[G0W0@ωB97X-D3(BJ)//ωB97X-D3(BJ)] gaseous RhI2, name: rhodium diiodide (remark: not checked against measurements; a ground state's spin is unsure): binding energy of occupied level 1 (counted from the highest, with levels of like energy grouped) = 9.5 eV, binding energy of occupied level 2 (counted from the highest, with levels of like energy grouped) = 9.6 eV, binding energy of occupied level 3 (counted from the highest, with levels of like energy grouped) = 9.7 eV, binding energy of occupied level 4 (counted from the highest, with levels of like energy grouped) = 10.3 eV, binding energy of occupied level 5 (counted from the highest, with levels of like energy grouped) = 10.3 eV, binding energy of occupied level 6 (counted from the highest, with levels of like energy grouped) = 10.3 eV